First-principles data

formula	space group	method	ΔHf [eV/atom]	measured
K2NiF4-type Rb2ZnF4	-	r2SCAN+rVV10	-2.90	-
Lu2Be2SiO7	P-421m, #113	r2SCAN	-3.41	-
(Se5S3)(Br2)2	Cm, #8	r2SCAN+D4	0.04	-
BiMn2O2(PO4)	Cmcm, #63	r2SCAN+U	-2.15	-
tantalum iron silicide (TaFeSi)	P-62m, #189	r2SCAN	-0.52	-
Th3CoNi2Al3	P-62m	r2SCAN	-0.54	-
mercury fluoride (HgF2)	P-62m, #189	PBE	-1.34	HgF2 (cubic, Fm-3m): formation enthalpy -422.6 kJ/mol (298 K)
silver nickel oxide (Ag3Ni2O4)	P63/mmc, #194	r2SCAN	-0.69	-
Na5VO4(SO4)	P21, #4	r2SCAN	-2.14	-
nickel iron sulfide (NiFeS)	Cmcm, #63	r2SCAN+rVV10	-0.30	-
sodium aluminum telluride (NaAlTe2)	I4/mcm, #140	HSEsol	-0.81	-
lithium nickel oxide (Li5Ni13O18)	C2/m, #12	r2SCAN+U	-1.37	-
KH2PO4	Cc, #9	r2SCAN	-1.96	KH2PO4 (I-42d): formation enthalpy -1568.3 kJ/mol (298 K)
Y2Th4Ni2Zn intermetallic	Immm, #71	r2SCAN+rVV10	-0.17	-
AgGeI3	P3m1, #156	r2SCAN+D4	-0.24	-
potassium sodium thallium fluoride (K2NaTlF6)	Fm-3m, #225	r2SCAN	-2.65	-